orthorhombic Ti2CuAl (Pmmm), [001], [100] shear strain component = +3%; DFT-PBE; average DOS within approximately ±0.2 eV of the Fermi level 1.017 states/eV per atom; strain energy 1.823 meV atom⁻¹; shearing stress (τ) 1.260 GPa
rhombohedral Zr2FePt3 (R-3m); DFT (r2SCAN) (remark: doubtful); average DOS within approximately ±0.2 eV of the Fermi level 1.231 states/eV per atom
hexagonal ZrMoN2 (P-6m2), +1.5% equibiaxial strain in (0001), other strain components zero; DFT (LDA); average DOS within approximately ±0.2 eV of the Fermi level 0.280 states/eV per atom
tetragonal BiMnO2S (P4mm), constrained to the BiCoO2S lattice; DFT-PBE; average DOS within approximately ±0.2 eV of the Fermi level 0.157 states/eV per atom; spin polarization near the Fermi level 99.94 %; highest spin magnetic moment among all atomic sites 3.116 μB
tetragonal Mn2As (P4/nmm); DFT-PBEsol; average DOS within approximately ±0.2 eV of the Fermi level 0.622 states/eV per atom; spin polarization near the Fermi level -25.66 %; highest spin magnetic moment among all atomic sites 2.825 μB; vs observed: ordered moment = 3.7 μB (tetragonal, powder, for Mn, Mn(I) site, neutron diffraction)
AlNbAs2I2 (P2/m); PBE+D3(BJ); average DOS within approximately ±0.2 eV of the Fermi level 0.570 states/eV per atom
tetragonal HfTi2N3 (I4/mmm); LAK; average DOS within approximately ±0.2 eV of the Fermi level 0.376 states/eV per atom
monoclinic SnReSe4 (P2/m); rev-vdW-DF2; average DOS within approximately ±0.2 eV of the Fermi level 0.662 states/eV per atom; spin polarization near the Fermi level 17.36 %; highest spin magnetic moment among all atomic sites 0.750 μB
orthorhombic HfMoN2 (Pnnm), -1% strain applied along the [010] axis; DFT-PBEsol; average DOS within approximately ±0.2 eV of the Fermi level 0.445 states/eV per atom; strain energy 2.255 meV atom⁻¹; stress along the uniaxial loading direction (positive for tension) -6.278 GPa
hexagonal LiAu2 (P6/mmm); DFT (r2SCAN); average DOS within approximately ±0.2 eV of the Fermi level 0.249 states/eV per atom; ⟨vF⟩ 12.31 10⁵ m/s
tetragonal PtPb2 (I4/mmm); DFT-PBE; average DOS within approximately ±0.2 eV of the Fermi level 0.605 states/eV per atom; ⟨vF⟩ 7.503 10⁵ m/s
hexagonal MoP (P-6m2); DFT-PBEsol; average DOS within approximately ±0.2 eV of the Fermi level 0.392 states/eV per atom; ⟨vF⟩ 6.199 10⁵ m/s
trigonal Nb4BCO2 (P-3m1); DFT-PBEsol; average DOS within approximately ±0.2 eV of the Fermi level 0.337 states/eV per atom
hexagonal SrPtSb (P-6m2); PBE+SOC; average DOS within approximately ±0.2 eV of the Fermi level 0.493 states/eV per atom; ⟨vF⟩ 5.954 10⁵ m/s
tetragonal Fe2Co2N (P4/mmm), pressure: 2.5 GPa; optB88-vdW; average DOS within approximately ±0.2 eV of the Fermi level 0.994 states/eV per atom; spin polarization near the Fermi level -27.88 %; highest spin magnetic moment among all atomic sites 2.253 μB
rhombohedral Co3NiSi4 (R3); revPBE; average DOS within approximately ±0.2 eV of the Fermi level 0.392 states/eV per atom